Within rev-vdW-DF2, PH* → H* + P* on Pt(111) (remark: this method missed its lab check; the saddle is mainly another motion than the bond's breaking) is found to have an activation barrier from the adsorbed reactant of 0.52 eV. A Cl atom occupying an O lattice site (Cl_O) in monoclinic ZrO2 (on O bonded to 3 Zr at 2.09 Å on average, magnetization 1 μB per cell at charge 0 and 0 μB per cell at charge -1) was studied in r2SCAN meta-GGA (remark: one charge would lose its carrier to a band; such values missed their lab check), where its relaxation energy (charge 0, from the geometry of charge -1) equals 0.36 eV, its Huang Rhys factor (charge 0, from the geometry of charge -1) equals 6.1, its effective phonon energy (charge 0, along the 0/-1 configuration coordinate) equals 30 meV, its relaxation energy (charge -1, from the geometry of charge 0) equals 0.30 eV, its Huang Rhys factor (charge -1, from the geometry of charge 0) equals 4.4 and its effective phonon energy (charge -1, along the 0/-1 configuration coordinate) equals 22 meV. Within LAK on r2SCAN geometries, ZnO (P63mc) with Sc on 1.39% of the Zn sites (5.9×10²⁰ cm⁻³) (periodic array of neutral dopants, at the undoped r2SCAN lattice, no spin-orbit coupling) (remark: the same calculation in HSE06 missed its lab check) is found to have a computed change in the band gap on doping (between the host-like band edges) of 0.034 eV. Within r2SCAN meta-GGA, an O atom (bonded to 2 In and 1 Ga; 2.08 Å from the defect) at interstitial H (charge -1; as a hydroxyl; nearest metals In at 2.8 Å, In at 2.8 Å, In at 3.0 Å, In at 3.0 Å and In at 3.2 Å) in amorphous In-Ga oxide (In:Ga = 2:1) (remark: such values missed their lab check; a learned potential made the glass; metals trap two of the electrons, and in HSE06 such forms are almost never as stable as charge +1; includes a lasting rearrangement of the glass) is found to have a quadrupole coupling C_Q of ¹⁷O of 2.94 MHz and a field-gradient asymmetry η of 0.56. Within DD-r2SCAN, a missing Si atom paired with a Cl atom occupying a C lattice site (v_Si–Cl_C) in 4H-SiC (on a hexagonal C lattice site and a quasi-cubic Si lattice site, total spin moment 1 μB in the 0 charge state and 0 μB in the -1 charge state) (remark: such barriers missed their lab check, and real ones can be far lower) is found to have a classical capture barrier from the configuration-coordinate curves (electron capture at charge 0) of 0.58 eV, a Marcus capture barrier (electron capture at charge 0) of 0.61 eV and a Marcus capture barrier (hole capture at charge -1) of 1.76 eV. An Y atom occupying a Zr lattice site (Y_Zr) in HfZrO4 in No. 7 (spin magnetic moments of 2 and 1 μB in charge states +1 and 0, respectively) was studied in HSE06 hybrid DFT (remark: the same atoms are lower as another defect; such values missed their lab check), where its effective phonon energy (charge +1, along the +1/0 configuration coordinate) equals 29 meV, its relaxation energy (charge 0, from the geometry of charge +1) equals 1.23 eV, its Huang Rhys factor (charge 0, from the geometry of charge +1) equals 32, its effective phonon energy (charge 0, along the +1/0 configuration coordinate) equals 33 meV and its emission width at 0 K (electron capture at charge +1) equals 0.54 eV. Within r2SCAN molecular dynamics, one impact of a neutral 35 eV Ar atom on dimerized Si(100) (2×1) with a single Br chemisorbed on every dimer atom (at normal incidence, aiming point 0.1 Å from the highest-lying atom (Br), impact line 0.10 Å from Br 2.1 Å higher than the top and 0.70 Å from Si at the top, slab temperature 0 K, depths taken below the host's highest atom, negative above it) (remark: one trajectory, not a mean) is found to have a kinetic energy of the slab (at 1 fs) of 0.00 eV, a kinetic energy of the slab (at 6 fs) of 0.00 eV, a kinetic energy of the slab (at 11 fs) of 0.00 eV, a kinetic energy of the slab (at 16.2 fs) of 0.11 eV, a kinetic energy of the slab (at 23.7 fs) of 8.94 eV and a kinetic energy of the slab (at 26.3 fs) of 17.36 eV. Within r2SCAN molecular dynamics, the recoil ejection of SH from the surface of monolayer of MoS2, then modified (added H: 1.4 per nm²) (kick along the outward normal to the group SH as a whole, which has 3 S-Mo bonds to the surface and whose S lies 1.06 Å below the highest atom, 1.40 nm² cell at 0 K, one trajectory after a recoil of 3.371 eV) is found to have a largest displacement in the slab (as the SH comes clear) of 0.87 Å. Au on As's site in monoclinic As2Se3 in P21/c (on the 4e site with 3 Se neighbours at a mean 2.43 Å) was studied in HSE06 hybrid DFT (remark: spin-orbit coupling matters here, and is left out; less sure for a partly filled d or f shell; a lower state may be missing), where its transition level above valence band (+2/0) equals 0.48 eV, its transition level below conduction band (+2/0) equals 1.56 eV, its transition level above valence band (0/-1) equals 0.82 eV and its transition level below conduction band (0/-1) equals 1.22 eV. lanthanum and silicon co-doped monoclinic HfO2 (P21/c) on 12.5% and 6.25% of cation sites respectively, with 3.12% of O sites vacant for charge compensation (fully relaxed, single Hf26La4Si2O62 SQS) was studied in r2SCAN+rVV10 (remark: a more distorted form of the stress-free monoclinic phase is lower), where its mean static permittivity (at fixed strain) equals 17.9, its lowest principal static permittivity (at fixed strain) equals 15.9, its middle principal static permittivity (at fixed strain) equals 17.6 and its highest principal static permittivity (at fixed strain) equals 20.2. The band of the Hf-Cl stretch of Cl bonded to Hf (one mode per cell) at the reacting site before the step O-HfCl2(OH)* + H2O → O-HfCl(OH)2* + HCl (earlier: HfCl4 binds at O-H and loses Cl as HCl, then H2O replaces the grafted group's Cl with OH, releasing HCl) on α-cristobalite SiO2(101) surface with 4.9 single silanol groups per nm² (1.6 nm² supercell) was studied in r2SCAN+rVV10, where its mean length of the stretching bonds equals 2.339 Å and its Cartesian force constant between the bond's two atoms (along the bond) equals 13.3 eV/Å². The recoil ejection of F from the surface of initially bare cubic TaN(100), then modified (N replaced by 3 F: 1.3 per nm²) (outermost F coordinated to 1 Ta of the surface, one run after a 6.3 eV kick straight out along the normal, lateral cell area 0.77 nm², 0 K) was studied in r2SCAN molecular dynamics (remark: the fragment may still share charge with the slab where its flight was stopped), where its kinetic energy of the F along the normal (at 7.01 fs) equals 4.93 eV, its kinetic energy of the F along the normal (at 15.27 fs) equals 3.38 eV, its kinetic energy of the F along the normal (at 23.46 fs) equals 2.47 eV, its kinetic energy of the F along the normal (at 34.96 fs) equals 1.87 eV and its kinetic energy of the F along the normal (at 47.8 fs) equals 1.60 eV. Within HISS, a silicon vacancy close to the interface between a SiO2 overlayer and 4H-SiC(1-100) (3.7 Å into the 4H-SiC from interface 1, at a site bonded to 4 C, Fermi level at the VBM of 4H-SiC, against Si) (remark: one site in one model; not checked against measurements) is found to have a formation energy (charge -1) of 9.97 eV, a formation energy (charge -2) of 12.71 eV, a formation energy (charge -3) of 15.98 eV and a formation energy (charge -4) of 19.77 eV. Within HSE06 hybrid DFT, a Ba atom occupying a Zn lattice site (Ba_Zn) in Zn2SnO4 in No. 91 (4c site, 4-fold coordinated by oxygen, average site–O distance 1.99 Å) is found to have a lowest stable charge of 0.00 e. A Ga atom (bonded to 5 O; 3.34 Å from the defect) at interstitial H (charge -1; as H on metal; nearest metals Ga at 1.7 Å, Zn at 1.8 Å, Ga at 2.8 Å, Ga at 3.0 Å and Ga at 3.1 Å) in a-InGaZnO (In:Ga:Zn = 1:4:1) was studied in r2SCAN meta-GGA (remark: such values missed their lab check; a learned potential made the glass; usually not the lowest form at this charge), where its quadrupole coupling C_Q of ⁷¹Ga equals -21.6 MHz and its field-gradient asymmetry η equals 0.70. Within r2SCAN meta-GGA, RuSi in No. 221 (hydrostatic tensile loading) (remark: past the first instability in r2SCAN) is found to have a hydrostatic tensile stress (at 18% mean linear strain) of 40.2 GPa. the reaction Cu(hfac)* + H* → Cu* + Hhfac* on Al/Cu-terminated θ-CuAl2(101) (Hhfac: hexafluoroacetylacetone (enol), hfac: hexafluoroacetylacetonate) was studied in harmonic transition-state theory on rev-vdW-DF2 (remark: this method missed its lab check on barriers; the saddle is only one stage's, and another may be higher; a lower path, on which other bonds change too, may exist; the barrier may be far too high, as the path may not begin at the reactant's lowest pose; DFT didn't follow the whole path), where its log10 of the forward rate constant in s⁻¹ (200 °C, per site at unit coverages) equals -8.2, its log10 of the forward rate constant in s⁻¹ (300 °C, per site at unit coverages) equals -4.5, its log10 of the forward rate constant in s⁻¹ (400 °C, per site at unit coverages) equals -1.8 and its log10 of the backward rate constant in s⁻¹ (300 °C, per site at unit coverages) equals 0.7. Within RPBE ΔSCF on r2SCAN+rVV10 geometries, a C atom (in C6H7; bonded to H and 2 C, and to Ni of the surface; one of 3 alike) of reacted Pt(MeCp)Me3 (split into C2H6Pt (on Ni and Si), C6H7 (on Ni and Si) and CH3 (on Si)) on bare NiSi (010) substrate (Pnma axes, b < a, c) (at a coverage of 0.89/nm²) (remark: not checked against measurements; the thin slab distorts; the surface is metastable, as it has a lower form; other products may be lower) is found to have a core-level C 1s binding-energy shift (relative to C bonded to H, 2 C and Pt in gaseous Pt(MeCp)Me3, a weighted mean over 4 such atoms, after adding the adsorbate-free surface's work function) of -1.17 eV. a single Bi adatom at a close-packed step of Ag(100) was studied in r2SCAN+rVV10 (remark: this method missed its lab check on barriers), where its hopping barrier on the upper terrace equals 0.677 eV, its hopping barrier along the step's foot equals 0.314 eV, its barrier for descending the step by a hop, from its upper edge equals 1.090 eV, its Ehrlich-Schwoebel barrier by a hop (descent saddle less terrace saddle) equals 0.395 eV, its barrier for descending the step by exchange, from its upper edge equals 0.516 eV and its Ehrlich-Schwoebel barrier by exchange (descent saddle less terrace saddle) equals -0.178 eV. Within DFT-LDA, perovskite BaTiO3 with 1 La for Ba and 1 K for Ba in 8 formula units (lowest arrangement found, stress-free, space group Cm, pseudocubic axes a ≤ b ≤ c) (remark: not checked against measurements; includes local shifts around the defects) is found to have a mean polar displacement of Ti along a of 0.058 Å, a mean polar displacement of Ti along b of 0.058 Å and a mean polar displacement of Ti along c of 0.069 Å. Within ωB97X-D3(BJ), the reaction of BCl3 with CH3CH2OH to form BCl2OCH2CH3 and HCl in the gas phase is found to have a B-O distance (new bond in the first product) of 1.33 Å, a B-O Mayer bond order (new bond in the first product) of 1.50, a Hirshfeld charge on the B in the first product of 0.21 e, a H-Cl distance (new bond in the second product) of 1.28 Å and a H-Cl Mayer bond order (new bond in the second product) of 0.99. Within r2SCAN-D4//ωB97X-D3(BJ), the homogeneous gas reaction Al(CH3)2Cl + NH2 → Al(CH2)(CH3)Cl + NH3 (abstraction route) is found to have a reaction enthalpy at 298 K of -33.2 kJ/mol. A Rh atom occupying an Al lattice site (Rh_Al) in InAl3P4 in No. 215 (alloy with ordered site occupancies) was studied in DD-RSH-CAM, where its distance from the Rh atom to its nearest neighbour, P (charge +2) equals 2.26 Å, its displacement of the Rh atom from the lattice site (charge +2) equals 0.01 Å, its distance from the Rh atom to its nearest neighbour, P (charge +1) equals 2.30 Å, its displacement of the Rh atom from the lattice site (charge +1) equals 0.02 Å, its distance from the Rh atom to its nearest neighbour, P (charge 0) equals 2.31 Å and its displacement of the Rh atom from the lattice site (charge 0) equals 0.11 Å. Within ωB97M-V/SMD//B3LYP-D4, the oxidation of the Si-Si bond in the silicon cluster model Si(SiH3)2F-SiH3 by aqueous H2O2/HCl (1 mol dm⁻³ preassociated etchant, 3 further water molecules treated explicitly, oxidation in one elementary step) (remark: this method missed its lab check) is found to have a gas-phase electronic part of the Gibbs energy barrier at 25 °C of 91.0 kJ/mol, a continuum solvation part of the Gibbs energy barrier at 25 °C of -44.1 kJ/mol, a zero-point part of the Gibbs energy barrier at 25 °C of 0.9 kJ/mol, a thermal enthalpy part of the Gibbs energy barrier at 25 °C of -0.3 kJ/mol and an entropic (-TΔS) part of the Gibbs energy barrier at 25 °C of 55.9 kJ/mol. Within transition-state theory on rev-vdW-DF2//r2SCAN+rVV10, the ligand transfer F* + Ga(CH3)3 → CH3* + GaF(CH3)2, which hands CH3 to a top Hf atom (originally bonded to 6 F) on amorphous-phase HfF4 (surface unit cell of 1.39 nm²) (remark: r2SCAN+rVV10 missed its lab check on barriers; a higher saddle may lie on the way; one site of one small amorphous model; the products lie above the transition state) is found to have a log10 of the rate of crossing the barrier in s⁻¹ (from the gas at 1 Torr, per free site, 250 °C) of 4.3 and a log10 of the rate of crossing the barrier in s⁻¹ (from the gas at 1 Torr, per free site, 350 °C) of 3.4. Within transition-state theory on RPBE with r2SCAN+rVV10's prefactor, an individual Na atom on the (110) surface of Cu (remark: the same calculation in r2SCAN+rVV10 missed its lab check on barriers; the prefactor is assumed, and may be tenfold off) is found to have a rate per path of exchange with a surface atom (25 °C) of 300 s⁻¹, a rate per path of exchange with a surface atom (100 °C) of 27000 s⁻¹, a rate per path of exchange with a surface atom (250 °C) of 4.5e+06 s⁻¹ and a rate per path of exchange with a surface atom (400 °C) of 7.7e+07 s⁻¹. Within r2SCAN on r2SCAN+rVV10 geometries, a surface N atom (bonded to 2 H, O and Hf; donating an H bond to F; 0.2 Å above the adsorbate-free surface's top heavy atom) beside reacted ClF3 (split into ClF (with no bond to the surface) and 2 × F (on Hf)) on HfO2(001) (monoclinic, aminated, 3.8 bridging NH2 + 3.8 bridging OH per nm²) (at a coverage of 0.95/nm²) (remark: the surface is metastable, as it has a lower form; other products may be lower; less sure, as electrons probably drifted into a level that the hole pulls down) is found to have a Bader charge of N (with the core hole, counting its charge) of -0.88 e. Within transition-state theory on PBEsol, a single Ta adatom on Ir(110) (remark: the same calculation in r2SCAN+rVV10 missed its lab check on barriers) is found to have a rate per path of hopping in the second easiest direction (25 °C) of 1.6e-25 s⁻¹, a rate per path of hopping in the second easiest direction (100 °C) of 4.4e-18 s⁻¹, a rate per path of hopping in the second easiest direction (250 °C) of 1.3e-09 s⁻¹ and a rate per path of hopping in the second easiest direction (400 °C) of 6.4e-05 s⁻¹. Within HSE06 ΔSCF on r2SCAN+rVV10 geometries, a Ga atom (in C2H6Ga; bonded to 2 C, and to 2 F of the surface) of reacted GaMe3 (split into C2H6Ga (on Al and F) and CH3 (on Al)) on F-covered AlN(0001) (3 F per 4 topmost Al) (at a coverage of 1.00/nm²) (remark: its lab check passed, but had no case like this; the slab has an unscreened polarization field; the slab's own field lowers the top's lines by roughly 0.55 eV against the substrate's; its calibration, in a metal, may not carry over; other products may be lower) is found to have a core-level Ga 2p3/2 binding energy (from the vacuum level of the adsorbate-free surface, calibrated to one measured line) of 1124.48 eV. A N atom occupying an O lattice site paired with a N atom occupying an O lattice site (N_O–N_O) in InGaZnO4 in No. 10 (Ga and Zn ordered in rows, charge -1, spin 1/2, on the O site with 2 Ga and 2 Zn at a mean 2.03 Å and the O site with 2 Ga and 2 Zn at a mean 2.03 Å, about C1 symmetry, nucleus: Zn with 1 N at 1.98 Å and 3 O at 1.98 to 2.01 Å, 1.98 Å from the atom with the most spin) was studied in HSE06 hybrid DFT (remark: the isotropic part lacks core polarization), where its isotropic ⁶⁷Zn hyperfine coupling a equals -23.8 MHz and its axial ⁶⁷Zn hyperfine coupling b (A∥ = a + 2b) equals -1.37 MHz. Within HSE06 on r2SCAN+rVV10 geometries, Y,W co-doped antipolar orthorhombic Pbca HfO2 with 12.5% Y and 6.25% W on the cation sites (fully relaxed, single Hf26Y4W2O64 SQS) (remark: not checked against measurements) is found to have an energy relative to the polar Pca21 phase of -2.1 meV per formula unit. ZrPtGa in No. 189 was studied in RPBE (remark: not checked against measurements; the lattice has imaginary phonons at 295 K in one or more functionals), where its Fermi surface area summed over both spins equals 10.7 Å⁻², its mean Fermi velocity equals 5.20 ×10⁵ m/s and its density of states at the Fermi level equals 0.239 states/(eV atom).